Calculated properties

AgHg4O4F (C2/c)
functional: r²SCAN+rVV10
formation energy from the elements: -0.58 eV per atom